Simulation summary

[r2SCAN+rVV10//rev-vdW-DF2] the reaction CHCHCHC* → CHCHC* + CH* on Al/Sc-terminated Al3Sc(111) (remark: the same calculation in rev-vdW-DF2 missed its lab check; a much lower path may exist): forward activation barrier from the adsorbed reactant = 1.50 eV
[r2SCAN+rVV10//rev-vdW-DF2] the reaction Al(CH3)Br* → Al(CH3)* + Br* on W(110) (remark: the same calculation in rev-vdW-DF2 missed its lab check; a bond is so stretched that an adsorbate may be little more than its pieces): forward activation barrier from the adsorbed reactant = 0.05 eV
[optB88-vdW//rev-vdW-DF2] CH2C(ads) → CHC(ads) + H(ads) on Si-terminated RhSi(011) (MnP type, axes b < a < c) (remark: the same calculation in rev-vdW-DF2 missed its lab check): forward activation barrier from the adsorbed reactant = 1.20 eV
[RPBE//rev-vdW-DF2] reaction Ru(tmm)(CO)3* → Ru(tmm)(CO)2* + CO* on Ru(0001) precovered with 3.1 tmm per nm², 1.59 nm² cell, tmm: trimethylenemethane (remark: getting through the layer probably has a higher barrier; the reactant is unbound in this method, so this means little): forward activation barrier from the adsorbed reactant = 3.66 eV